Relaxed structures from a DFT study of N on O's site near the interface of amorphous HfO2 on amorphous InGa3Zn2O8

They can include metastable forms and reference structures, such as a clean host or a free molecule. Learned potentials proposed many of the starting structures, and made any amorphous part.

A periodic cell (Ga60Hf80In20NO319Zn40, charge +4, net moment 1 μB), relaxed in HSE06:
520
Lattice="11 11 0 -11 11 0 0 0 25.96" pbc="T T T"
O 6.34 8.341 0.003
Ga 0.88 4.875 0.145
Ga 0.836 15.901 0.173
O 0.644 1.363 0.373
Ga -9.211 9.371 0.531
O 0.593 12.406 0.455
Ga 1.825 9.384 0.575
O -6.684 11.016 0.635
O 4.547 5.745 0.708
O 4.381 10.921 0.655
O 4.493 16.771 0.728
O 0.475 8.145 0.846
O 0.583 19.011 0.798
O -0.689 5.879 0.89
O 3.449 8.447 0.89
O -7.571 8.482 0.895
Zn 4.819 12.829 0.965
Zn -6.224 12.923 0.975
O -0.752 16.855 0.963
In -1.226 2.437 1.076
In -1.305 13.412 1.062
O -3.268 9.956 1.294
O 7.683 9.971 1.317
O 1.851 5.534 1.621
O 1.819 16.581 1.643
O -3.821 5.86 1.697
Zn -3.902 7.996 1.744
Zn -3.712 11.833 1.728
Zn 7.298 11.846 1.745
O -3.771 16.846 1.706
Zn 7.098 7.933 1.799
In -1.201 9.791 1.833
In 9.738 9.848 1.877
O -10.043 10.371 1.897
O 1.054 10.387 1.959
Zn 5.72 15.557 1.982
Ga -6.476 9.796 2.051
Ga 4.526 9.759 2.123
Ga -9.6 12.322 2.124
O 3.181 12.935 2.091
O 6.261 13.607 2.085
Zn -5.282 15.595 2.087
Ga 0.535 6.787 2.233
Ga 1.401 12.288 2.183
O -7.845 13.048 2.164
O -4.788 13.632 2.158
Zn 2.673 14.822 2.244
O -1.979 7.754 2.337
Ga 0.482 17.805 2.296
O 0.602 3.051 2.378
In 3.479 6.771 2.417
In 3.46 17.797 2.405
O -1.934 18.818 2.362
O -2.029 3.782 2.466
Ga -2.083 5.662 2.506
O -1.639 11.845 2.476
O 9.297 11.904 2.512
O 0.808 14.11 2.537
O -2.096 14.665 2.533
Ga -2.068 16.538 2.552
Zn 2.614 3.867 2.682
O -5.726 8.118 2.757
O 5.223 8.06 2.871
O -5.21 11.058 3.005
O 5.769 11.054 3.036
O 1.745 7.848 3.13
O 4.148 15.709 3.212
O 1.678 18.87 3.228
O 4.227 4.944 3.373
O -7.691 10.19 3.374
O -0.372 5.816 3.517
O 3.339 10.145 3.479
Zn 7.613 13.976 3.491
Zn -3.459 13.883 3.647
O -0.372 16.742 3.564
Ga 1.502 9.644 3.731
Ga -9.538 9.73 3.659
Zn -6.947 12.016 3.658
Zn 4.009 11.996 3.682
Ga 0.145 4.077 3.877
O -0.688 9.606 3.965
O -9.864 11.77 4.032
Ga 0.342 15.104 4.026
O -0.738 20.656 4.03
O 1.16 11.736 4.104
O -2.745 5.984 4.308
O -2.808 17.04 4.285
O 1.891 4.285 4.542
In -1.906 7.903 4.496
Ga 6.692 10.624 4.541
Ga -4.232 10.655 4.49
In -0.928 11.759 4.512
In 10.051 11.81 4.539
In -2.012 18.968 4.509
Ga -5.438 7.862 4.584
O -3.828 8.894 4.617
O 3.682 17.832 4.608
Ga 5.385 7.848 4.742
O 7.032 8.854 4.732
O 3.47 6.93 4.929
O -0.784 2.97 5.023
O -2.977 11.98 4.98
O -0.657 13.922 5.04
O 6.725 14.491 5.028
Ga 3.697 15.94 5.005
O 8.038 11.787 5.098
O 1.857 15.59 5.084
Ga 3.43 5.08 5.155
O 3.629 13.007 5.215
O -4.357 14.594 5.153
O -7.284 12.844 5.3
O -9.317 9.437 5.506
Ga -3.731 5.122 5.57
O -4.969 6.464 5.629
O 1.581 9.34 5.597
Ga -3.756 16.239 5.596
Ga 2.815 19.043 5.692
O 5.892 6.44 5.776
O -5.067 11.162 6.048
O 5.779 11.239 6.04
In -9.089 12.143 5.996
In 1.891 12.235 6.029
Zn 5.242 13.643 6.021
Ga 2.722 8.067 6.148
O -6.415 8.681 6.132
Zn -5.952 13.91 6.125
O 4.515 8.721 6.386
O -1.232 18.809 6.436
O -1.278 7.872 6.48
Zn 0.031 20.273 6.536
O -0.204 0.295 6.563
O -0.332 11.288 6.593
O 4.511 15.41 6.571
Zn -0.025 9.323 6.697
Ga -0.521 3.339 6.804
O 4.025 4.506 6.824
Ga -3.54 12.096 6.82
Ga -0.611 14.238 6.838
Ga 7.43 11.954 6.871
Zn 1.518 16.313 6.864
Ga -6.302 10.3 7.042
O 1.124 2.625 7.235
Ga 4.659 10.378 7.206
O -0.327 15.997 7.248
O 2.069 18.239 7.153
O -3.08 5.139 7.32
O -0.496 5.103 7.269
Zn -5.224 7.296 7.29
O -2.957 16.236 7.3
Zn 5.579 7.279 7.448
O -7.98 10.945 7.434
O 2.958 11.063 7.437
O 0.989 13.495 7.408
Ga -1.887 6.564 7.633
O -4.765 13.285 7.577
O -2.012 13.293 7.621
O 6.384 13.265 7.614
Ga -1.504 17.398 7.566
O -1.818 2.269 7.664
O 1.924 7.522 7.715
O 8.253 10.667 7.943
O -2.786 10.765 7.96
Zn 0.891 5.924 8.156
Ga 9.896 11.541 8.227
O -3.567 7.598 8.296
Ga -1.107 11.559 8.324
O 7.124 7.7 8.48
Ga 4.456 15.45 8.461
O 2.625 15.968 8.478
O 0.313 20.676 8.526
O -5.38 10.025 8.604
In -3.454 14.655 8.627
In -3.232 3.502 8.73
Ga 4.1 4.711 8.736
O -6.3 6.585 8.699
O 5.673 10.453 8.724
O 0.275 9.954 8.776
Ga 2.887 17.892 8.76
O 4.383 6.701 8.887
Ga -3.585 9.342 8.919
Ga -8.917 10.226 8.859
Zn 1.695 2.493 8.995
Ga 2.079 10.576 8.981
Zn 1.886 14.132 8.956
Ga 7.29 9.417 9.115
O -0.848 6.88 9.247
Zn -5.676 12.626 9.179
O 3.91 13.757 9.197
O -7.309 13.89 9.245
Zn 5.511 12.438 9.289
O -0.959 17.935 9.311
Ga 2.761 7.497 9.433
O 2.27 5.422 9.478
O -5.089 15.693 9.505
O -7.821 8.908 9.558
O 3.304 9.323 9.588
O 6.053 15.522 9.555
O -9.082 11.696 9.945
Ga -0.508 19.682 9.881
In -4.693 6.538 10.143
Ga -0.311 8.697 10.076
O 9.912 11.791 10.087
O 1.821 11.997 10.092
O -1.293 12.137 10.122
O -3.964 13.095 10.086
In 6.208 6.725 10.207
O -2.103 9.299 10.247
O 7.228 12.91 10.15
O 8.814 9.304 10.346
O 1.934 17.767 10.293
Ga -6.276 9.733 10.412
O 0.776 14.79 10.441
O -2.29 15.292 10.45
O 0.76 3.082 10.597
O -2.209 4.119 10.564
O 1.302 7.825 10.638
O -4.692 8.738 10.604
Ga -1.507 5.83 10.703
O -6.249 11.544 10.673
O 6.261 8.912 10.768
Ga 4.678 9.924 10.799
Ga -1.597 16.992 10.799
O 4.822 11.731 11.024
Ga 1.583 4.663 11.062
Ga 8.328 11.766 11.094
Ga -2.919 11.902 11.055
O -2.921 6.817 11.223
Zn -10.506 11.211 11.157
In -7.711 12.895 11.212
In 3.352 13.136 11.194
In -0.891 13.953 11.235
O 0.757 20.18 11.177
Ga 1.543 16.258 11.304
O -3.051 17.832 11.435
Ga 2.334 19.181 11.438
Zn -4.008 14.478 11.531
Zn 7.073 14.344 11.626
O 0.005 5.458 11.685
O 4.799 6.567 11.743
Ga -3.149 8.741 11.738
Zn 1.025 11.258 11.68
O 3.124 3.931 11.772
O -5.938 6.535 11.838
O 3.024 15.166 11.766
O 0.152 9.595 11.985
O -0.174 16.87 11.979
In -0.836 3.004 12.095
Ga 8.05 8.689 12.096
O -7.175 9.101 12.108
O -3.451 10.634 12.261
O 3.96 9.233 12.351
O 7.812 10.592 12.433
Ga 4.335 5.03 12.517
O -2.907 13.122 12.517
Ga 4.441 16.001 12.526
Ga 1.2 8.033 12.558
O -0.312 12.462 12.59
O 8.274 13.029 12.559
O -0.119 0.992 12.797
O 2.439 12.148 12.777
O -5.23 14.945 12.823
O 2.129 17.744 12.78
O -8.215 11.883 12.918
O 5.738 14.777 12.916
O 2.047 6.396 13.024
Zn 5.332 7.956 12.977
O -1.175 19.435 13.093
Zn -5.391 7.806 13.165
O 0.924 3.514 13.383
O -3.526 8.185 13.439
O -0.509 7.547 13.495
O 7.087 8.163 13.624
Zn -7.663 10.137 13.643
Zn 10.208 10.232 13.62
O -0.462 14.357 13.645
O -1.532 4.327 13.68
Zn -0.792 9.633 13.726
N -0.033 13.128 13.712
Hf 0.131 17.995 13.7
Hf 0.156 5.475 13.819
Hf 1.448 1.754 14.144
Zn 3.669 9.721 14.095
Hf -3.601 11.812 14.084
Hf 7.413 11.794 14.164
O 1.916 8.584 14.343
O 4.228 5.285 14.409
O 4.091 16.307 14.372
O 1.563 19.509 14.391
Zn -3.018 17.781 14.514
Zn -2.29 7.247 14.59
O -1.274 16.908 14.647
O -2.107 10.647 14.749
Hf 1.927 12.301 14.651
Hf 3.021 18.027 14.736
O -5.292 12.974 14.762
Hf 2.982 6.832 14.866
O -6.243 8.095 14.852
O 5.778 12.939 14.931
Hf -5.332 14.959 14.939
O 4.634 8.079 14.965
O 0.462 10.692 14.994
O 8.78 10.65 15.003
O -3.606 15.875 14.976
O -10.535 10.87 15.068
Hf 5.361 14.891 15.118
O 6.002 10.52 15.2
O -4.968 10.593 15.203
O 1.319 16.945 15.168
O -2.42 13.181 15.268
O 8.518 13.152 15.319
O 1.506 5.495 15.387
O -3.959 4.947 15.481
O -7.865 10.521 15.495
O 3.077 10.861 15.481
O -8.032 13.362 15.467
O 3.191 13.616 15.534
O -1.055 5.903 15.553
Hf -1.751 15.144 15.56
Hf -2.115 4.119 15.711
O 0.379 2.188 15.807
Hf -6.466 11.888 16.126
Hf -1.031 11.863 16.063
O 0.704 12.915 16.147
O -3.183 7.769 16.241
Hf 9.906 11.875 16.184
Hf 4.782 11.766 16.346
Hf 1.314 20.487 16.272
Hf 6.121 8.795 16.371
Hf -4.907 8.889 16.387
Hf 1.243 9.336 16.358
O -3.276 18.476 16.385
O -0.197 18.918 16.61
O 2.448 7.607 16.719
O 2.582 18.625 16.683
O -0.227 7.998 16.779
O 0.009 15.236 16.843
O -5.427 15.117 16.961
Hf 1.777 2.976 17.13
O -0.197 4.068 17.065
Hf 0.5 6.063 17.078
O 5.259 14.991 17.122
Hf 0.871 17.234 17.125
Hf 1.957 14.001 17.301
O -2.495 15.51 17.38
O -5.64 7.252 17.51
O -0.767 10.382 17.462
O -0.673 21.301 17.472
O 5.341 7.286 17.586
O 4.852 9.909 17.584
O -5.061 12.279 17.561
O -2.695 4.305 17.657
O 6.111 12.282 17.71
Hf -4.281 5.654 17.784
Hf -2.01 8.473 17.827
O 7.477 9.686 17.832
O -6.118 9.832 17.787
O -3.556 9.767 17.821
O -1.447 12.886 17.831
Hf -4.172 16.774 17.814
Hf -1.914 19.429 17.768
O -8.788 10.019 17.945
O 2.16 10.058 17.918
O 3.537 12.795 17.935
O -7.498 12.942 17.87
O -1.573 1.738 17.955
O 2.056 4.846 17.993
O 2.22 15.883 18.047
Hf -7.371 8.179 18.447
O 1.044 1.695 18.494
Hf 3.557 8.142 18.464
O -2.89 6.847 18.737
O 1.094 12.889 18.74
Hf -5.696 13.929 18.727
Hf -0.943 14.736 18.777
O -0.262 16.802 18.837
O -2.812 17.906 18.828
Hf -1.048 3.606 18.898
O -0.339 5.768 18.927
Hf 5.3 13.869 18.89
O 1.618 18.545 19.005
O 1.588 7.603 19.122
Hf -4.576 11.043 19.189
Hf -0.891 11.506 19.231
Hf 6.511 11.011 19.306
Hf 10.139 11.35 19.274
Hf -8.291 11.517 19.308
Hf 2.707 11.477 19.402
O 6.022 15.814 19.439
O -4.973 15.893 19.372
O -0.877 19.498 19.524
O 3.744 6.47 19.638
O -0.984 8.411 19.586
O -4.072 13.178 19.741
O 3.796 17.529 19.712
Hf 1.709 5.659 19.925
O -6.337 11.965 19.947
O 6.946 13.125 19.899
O 3.473 9.498 20.044
O 4.686 11.964 20.018
Hf 1.769 16.691 19.985
O -7.694 9.46 20.111
O -2.608 10.845 20.055
O 8.401 10.787 20.126
O -2.223 15.534 20.052
O -10.155 10.806 20.213
O 0.77 10.762 20.158
O 0.674 3.89 20.254
O -2.21 4.492 20.253
O 0.662 14.995 20.309
O -1.078 2.019 20.444
O -1.141 13.149 20.437
O -6.764 14.463 20.384
Hf -1.536 17.471 20.445
Hf -1.62 6.463 20.476
O 4.167 14.46 20.468
Hf 0.788 8.766 20.609
Hf 0.952 19.804 20.564
O -4.846 9.789 20.868
O 6.205 9.781 20.964
Hf 4.714 5.348 21.131
O -8.592 12.651 21.082
O 2.362 12.605 21.175
Hf 4.711 16.369 21.197
O 0.328 6.766 21.323
Hf -3.335 14.282 21.283
O 0.401 17.815 21.275
O -2.956 7.706 21.356
Hf 7.573 14.306 21.39
O -2.854 18.691 21.383
Hf 0.593 2.296 21.504
Hf 0.563 13.37 21.521
O 2.622 5.587 21.724
Hf -2.931 9.663 21.785
O 2.635 16.602 21.78
Hf -6.605 9.084 21.866
Hf 4.412 9.071 21.871
O -0.768 9.485 21.947
Hf 8.148 9.624 21.854
O -4.371 15.91 21.916
O -0.675 20.509 21.937
O -4.416 4.95 22.003
O -5.724 7.211 22.031
O 5.313 7.195 21.975
Hf -6.752 13.041 21.964
O 2.3 8.446 22.061
Hf 4.2 13.043 22.063
O 2.288 19.451 22.142
O -1.889 16.573 22.35
O -1.948 5.673 22.481
O -6.738 10.999 22.507
O 4.241 10.986 22.54
O -4.734 13.162 22.454
O 6.203 13.193 22.573
O -2.285 13.82 22.948
O -6.746 14.99 22.855
O 4.211 15.003 22.924
Hf -3.77 17.65 22.915
O -2.295 2.786 22.962
Hf -3.798 6.723 22.974
O 0.481 3.477 23.099
Hf 1.662 6.792 23.069
Hf 1.634 17.795 23.109
O 0.453 0.949 23.215
O 0.413 11.972 23.248
O 0.501 14.496 23.152
O -3.874 8.78 23.44
O 7.21 8.694 23.499
O 8.711 10.732 23.522
O -2.35 10.793 23.462
Hf -0.363 10.195 23.749
Hf -1.31 4.36 23.848
Hf -0.296 21.175 23.771
Hf -1.363 15.406 23.897
O 0.39 8.267 23.964
O 4.279 8.934 24.016
O -6.762 8.954 24.008
O -7.823 12.739 23.991
O 0.32 19.217 23.981
O 3.175 12.741 24.053
O 5.816 5.965 24.439
O 3.134 6.373 24.381
Hf -3.891 13.197 24.383
O 3.093 17.373 24.42
O 0.31 5.82 24.456
O -5.219 5.989 24.485
Hf -7.065 10.899 24.542
Hf 7.111 13.234 24.46
O 0.303 16.812 24.51
Hf 1.285 2.199 24.648
Hf 3.94 10.869 24.573
O -2.451 17.473 24.633
Hf 4.158 4.489 24.746
O -2.547 6.738 24.729
O -4.928 11.333 24.659
O 6.105 11.331 24.694
Hf 1.266 13.187 24.699
Hf 4.138 15.509 24.805
O -9.096 10.327 24.946
O -2.953 3.993 25.025
O 1.945 10.378 25.011
Hf -3.503 9.977 25.13
O -2.972 14.908 25.073
Hf 7.502 9.951 25.158
Hf -6.378 7.498 25.348
O 2.338 3.852 25.425
Hf -0.782 7.393 25.363
Hf 4.658 7.461 25.356
O -5.575 14.011 25.37
O 5.424 14.041 25.427
Hf -0.82 18.38 25.417
O -0.305 3.514 25.507
O -1.395 9.45 25.466
O -0.329 14.518 25.546
O -1.392 20.407 25.54
O 2.335 14.831 25.567
Zn -3.742 5.555 25.788
Zn -3.778 16.49 25.798
O -4.732 8.434 25.934
O -2.809 12.276 25.884
O 8.242 12.322 25.902
